DFT results

Calculations on trigonal Pt2AgGa2 in P-3m1 with rev-vdW-DF2 yield a mean density of states in a window of roughly ±0.2 eV centred on E_F of 0.342 states/eV per atom. With DFT (r2SCAN), we obtain for tetragonal Ag2RhCu in P4mm a mean density of states in a window of roughly ±0.2 eV centred on E_F of 0.751 states/eV per atom, an average electron speed at the Fermi level of 4.001 10⁵ m/s, a spin polarization near the Fermi level of -49.86 %, a largest on-site spin moment of 0.669 μB, an unscreened plasma energy averaged over polarisation directions of 5.890 eV and an in-plane Drude plasma frequency of 6.165 eV. Calculations on orthorhombic InAlAsSb in Pmmn with WC yield a mean density of states in a window of roughly ±0.2 eV centred on E_F of 0.357 states/eV per atom. Calculations on hexagonal LuCuAl in P6_3mc (with the lattice vectors of LuCuSn) with BEEF-vdW yield a mean density of states in a window of roughly ±0.2 eV centred on E_F of 0.627 states/eV per atom. With DFT (r2SCAN), we obtain for hexagonal Nb2ZnC in P6_3/mmc (+2% equibiaxial strain in (10-10), other strain components zero) a mean density of states in a window of roughly ±0.2 eV centred on E_F of 0.354 states/eV per atom, a strain energy of 13.24 meV atom⁻¹ and an average in-plane stress (tensile positive) of 7.026 GPa. With rVV10, we obtain for monoclinic As4Se3Te3 in Cm (with the lattice vectors of Sb4Se3Te3) a mean density of states in a window of roughly ±0.2 eV centred on E_F of 0.110 states/eV per atom. Calculations on YCoC2 in Amm2 with hybrid DFT (HSE06) yield a mean density of states in a window of roughly ±0.2 eV centred on E_F of 0.172 states/eV per atom and an average electron speed at the Fermi level of 3.237 10⁵ m/s. Calculations on orthorhombic BaSrIr4Ge4 in Cmmm (with the lattice vectors of SrCaIr4Ge4) with DFT (r2SCAN) yield a mean density of states in a window of roughly ±0.2 eV centred on E_F of 0.257 states/eV per atom.